Calculated properties

CuAgZr in P-6m2, Nb_{Zr} center, 1 of 12 replaced; DFT-r2SCAN; density of states within about 0.4 eV of the Fermi energy 0.584 states/eV per atom
Cs2IrFCl5 in I4mm, (100) surface, 3.6 Å film; DFT-PBEsol; workfunction 5.6 eV
Cr8V in I4/mmm; DFT-r2SCAN; cell volume per atom 12 Å³ per atom
CoO8Cl2 in R-3, nanosheet, 1-layer slab; mBEEF; maximum local spin moment 2.700 μB
PdNi3GeSi in P3m1; N12; density of states within about 0.4 eV of the Fermi energy 0.496 states/eV per atom
ordered In0.75Ga0.25P0.25Sb0.75 in P1, Si_{P} center, 1 of 4 replaced; DFT-HSE06; calculated largest eigenvalue gap in the neighborhood of the Fermi level 0.435 eV; calculated E_LUMO − E_HOMO 0.000 eV
Zr4TiPt in Amm2; DFT-r2SCAN; density of states within about 0.4 eV of the Fermi energy 1.107 states/eV per atom; energy of mixing ΔE_mix (reference states: Ti5Pt and Zr5Pt, both in space group Cmmm) 20.55 meV/atom
Al2Ru4TaTi in P4/mmm, V_{Ti}^0 center, 32-atom simulation cell, with respect to the elemental phases; DFT-r2SCAN; energy of formation 5.3 eV
In2AgSbTe2 in I-4m2; B3PW91; calculated energy gap 0.7 eV
Bi3La6SbTe2 in C2/m, V_{La}^0 center (next to 3 Bi and 3 Te), 36-atom simulation cell; r2SCAN+D3(BJ); density of states within about 0.4 eV of the Fermi energy 0.268 states/eV per atom
Cu2CaO3 in Pmmn, H_{O} center (4-fold site), 8.33% H-doped; DFT-r2SCAN; cell length a 4.174 Å; lattice parameter b 9.862 Å; lattice constant c 3.528 Å; doped-site bond distance d_avg, averaged over the 2 nearest neighbours 1.616 Å; lattice volume change on a per-atom basis -0.721 %
Tl2SrAsP in P1; DFT-r2SCAN; calculated energy gap 0.0 eV
Sc2CrH6 in Fm-3m, (111) surface, 11.2 Å film; r2SCAN+rVV10 (remark: doubtful: it includes the strain energy of another functional's geometry); E_surf 1.2 J m⁻²
LaNiCu2 in P-1, (110) surface, 12.1 Å film; DFT-r2SCAN; workfunction 3.0 eV
(0001)-oriented Ga2Mn2Si surface in P-3m1, film thickness 10.0 Å; DFT-r2SCAN; magnetization M 1.0 μB per atom
AlZnTi2 in P4/mmm, C_{i}^0 center, 32-atom simulation cell, with respect to the elemental phases; DFT (LDA) (remark: doubtful: it includes the strain energy of another functional's geometry); energy of formation -0.8 eV
(001)-oriented orthorhombic YLaO3 surface in Pnma, film thickness 8.8 Å; DFT-HSE06; E_surf 1.1 J m⁻²
(100)-oriented Zn2Pd3Pt2 surface in C2/m, film thickness 4.4 Å; DFT-PBEsol; workfunction 4.9 eV
ordered In1.5Al1.5N2As in Cm, V_{In}^0 center (site 1 of 3), 36-atom simulation cell, with respect to the elemental phases; DFT-r2SCAN; energy of formation -0.3 eV
(010)-oriented Y2SSe2 surface in Immm, film thickness 11.2 Å; mBEEF; electron affinity (EA) 3.9 eV
Ga6P2As3Sb in Pm, Si_{Ga} center (next to 1 As and 3 P), 1 of 12 replaced; SOGGA (remark: doubtful: it includes the strain energy of another functional's geometry); energy of substitution 1.2 eV
Ti2CoIr3 in Pmn21; DFT-PBEsol; cell volume per atom 14 Å³ per atom
LaY3As4 in Cmmm, neutral As vacancy (next to 2 La and 4 Y), 48-atom cell, from the pure elements; DFT (LDA) (remark: doubtful: it includes the strain energy of another functional's geometry); energy of formation 3.4 eV
Sn3GeSi8 in P3m1, P_{Si} center (site 6 of 8), 1 of 24 replaced; DFT (LDA) (remark: doubtful); net spin magnetization integrated over the cell 0.246 μB; maximum local spin moment 0.007 μB
CuZr4C2N in R-3m; DFT (LDA); density of states within about 0.2 eV of the Fermi energy 0.614 states/eV per atom
Al2MgO4 in Cmcm, H_{O} center (next to 4 Al), 1 of 40 replaced; DFT-r2SCAN; net spin magnetization integrated over the cell 1 μB; maximum local spin moment 0.096 μB
InAl3P2As2 in R3m, (11-20) surface, 10.0 Å film; DFT-r2SCAN; electron affinity (EA) 4.4 eV
CaTi2O4-type Cr2FeO4, H_{i}^0 center, 42-atom simulation cell; DFT-r2SCAN; density of states within about 0.4 eV of the Fermi energy 0.241 states/eV per atom; degree of spin polarisation around EF 5.12 %; net spin magnetization integrated over the cell 0.445 μB; maximum local spin moment 3.535 μB
CaSr3Ba2O6 in C2; DFT-HSE06; E_form -2.7 eV atom⁻¹
211 MAX phase AlV2C, Hf_{V} center, 1 of 16 replaced; BLYP; density of states within about 0.4 eV of the Fermi energy 0.555 states/eV per atom
(11-20)-oriented Al2Cu2Pt surface in P3m1, film thickness 8.1 Å; DFT-PBEsol; density of states within about 0.2 eV of the Fermi energy 0.436 states/eV per atom
Co4WNb in P-3m1, Zr_{Nb} center, 1 of 6 replaced; DFT-HSE06 (remark: doubtful: it includes the strain energy of another functional's geometry); energy of substitution -0.3 eV